Calculated properties

formula, space group, case, method, remark, result
tetragonal PbTiO3, P4mm, interstitial Cl, DD-RSH-CAM, a lower state may be missing; the guest may have taken a host atom's site; a charge may not be stable; this method missed its lab check, (+1/+3) defect level above the top of the valence band 0.02 eV; (+1/+3) defect level below the bottom of the conduction band 3.86 eV
Al2Lu in amorphous form, -, melt-quenched, DFT (PBEsol), a learned potential made the glass, density (ρ) 6.27 g/cm³; volume change from the Fd-3m crystal with as many atoms (uncertain by 0.5 points or more) 6.6 %